Calculations on an O atom (of a hydroxyl; neighbours Zn at 2.02 Å (which has 4 O), In at 2.23 Å (6 O), In at 2.50 Å (6 O); H at 0.993 Å; 0.99 Å from the defect) at interstitial H (charge +1; as a hydroxyl; nearest metals Zn at 2.1 Å, Zn at 2.4 Å, In at 2.6 Å, In at 2.7 Å and Zn at 2.7 Å) in amorphous ternary oxide containing indium and zinc in a mole ratio of 1 to 3 with r2SCAN with half a core hole (remark: such values missed their lab check; a learned potential made the glass; includes a lasting rearrangement of the glass) yield a change in oxygen K-edge X-ray absorption onset energy from that of the same atom without the defect of 1.06 eV and a change in oxygen K-edge X-ray absorption centroid energy from that of the same atom without the defect of 0.96 eV.
With r2SCAN+rVV10, we obtain for H2 adsorbed on methylated amorphous SiO2 (a model of SiOCH), with 2.8 Si-CH3 and 1.4 OH per nm², carrying the product of Ru(chd)(CO)3 → Ru(chd)(CO)2* + CO (surface cell area 1.45 nm²) (remark: one patch of a glass that a learned potential made; the slab may have a lower form) a shortest H(molecule)–H(surface) distance of 2.54 Å and a net QTAIM (Bader) charge of the adsorbed species of 0.00 e.
With ωB97M-V//ωB97X-D3(BJ), we obtain for the gas-phase dissociative electron attachment e⁻ + VMe → V⁻ + CH3 (remark: not checked against measurements) a thermodynamic threshold energy at 0 K of 1.77 eV.
With r2SCAN, we obtain for a Zn atom (with a share of the trapped electrons; neighbours O at 1.88, 2.01 and 2.14 Å; nearest metal Ga at 2.44 Å; 1.4 Å from the defect) at an O vacancy (charge 0; the missing O was bonded to 1 Ga and 3 Zn; nearest metals Zn at 1.4 Å, Ga at 1.6 Å, Zn at 2.0 Å, Zn at 2.0 Å and Ga at 3.1 Å) in In-Ga-Zn oxide (amorphous, 1:3:2 metal atomic ratio) (remark: a learned potential made the glass) a change in atomic-sphere s occupancy Δn_s (same atom, with the defect minus without) of 0.09.
With LAK + Landauer transport, we obtain for interstitial O at the (211) twin boundary in θ-CuAl2 (1.36 solute atoms per nm²) (remark: the same calculation in r2SCAN missed its lab check on pure metals' clean boundaries; may include another fault beside the boundary; may not be converged) a Δγ_GB (specific resistance change from the clean GB) of 0.049 fΩ m², an ASR (area-specific resistance) of 0.997 fΩ m², a ⟨R⟩, average electron reflection probability of 48.2 % and a specific Landauer conductance (per unit area) of 0.4833 ×10¹⁵ S/m².
With ωB97M(2)//PBE0-D3(BJ), we obtain for the gas-phase reaction [VBr4]2 → 2 VBr4 (remark: not checked against measurements; a ground state's spin is unsure; the dimer is a loose pair) a heat of dissociation at 298 K of 14.4 kJ mol⁻¹.
Calculations on AlBrI2* dissociation to AlBrI* + I* on the (110) face of the γ phase of TiAl, Al-terminated with harmonic transition-state theory on r2SCAN+rVV10//rev-vdW-DF2 (remark: the same calculation in rev-vdW-DF2 missed its lab check on barriers; the saddle is mainly another motion than the bond's breaking; the slab's lower magnetic state isn't used) yield a base-10 logarithm of the forward reaction rate constant in s⁻¹ at 200 °C of 11.8, a base-10 logarithm of the forward reaction rate constant in s⁻¹ at 300 °C of 11.9, a base-10 logarithm of the forward reaction rate constant in s⁻¹ at 400 °C of 12.0, a lg(k_rev/s⁻¹) at 300 °C, site-normalised, unit coverages of 11.5 and a log10 of the reaction probability per incident gas molecule at 300 °C of 0.0.
Calculations on gaseous CFCl2 (name: dichlorofluoromethyl radical) with r2SCAN-D4//ωB97X-D3(BJ) yield an adiabatic ionisation energy of 8.23 eV.